Computed values

formula; space group; case; theory; remark; result
rhombohedral ZnInGaO4; #160; Ge substitutional on Ga, ordered model, charge +1; DFT-HSE06; -; "on-site force constant of Ge (softest direction) 25.9 eV/Å²; on-site force constant of Ge (intermediate direction) 33.0 eV/Å²; on-site force constant of Ge (stiffest direction) 33.0 eV/Å²"
a-SiO2; -; one CO2 molecule; r2SCAN+rVV10; "not checked against measurements; a learned potential made the glass"; "solution energy at the lowest site (from the free gas, negative if bound, median over 5 cells) -0.47 eV; solution energy at the lowest site with zero-point energy (from the free gas, negative if bound, median over 5 cells) -0.45 eV"